According to r2SCAN+rVV10, RuSb₂ (010) (Pnnm) deposited on ScAlN₂ (100) (Pmc2₁) [wurtzite (11-20)] has a W_sep of 1.29 J m-2, a shortest interatomic distance across the interface of 2.14 Å and an interface dipole barrier of 0.226 eV.